Computed values

When Be2CdS3 (space group Cmc21) is calculated with r²SCAN+rVV10, the net moment is 0.00 μB/atom.
We ran DFT (r2SCAN) on LaRu2B2 (space group Fddd) and found that its net moment is 0.00 μB/atom.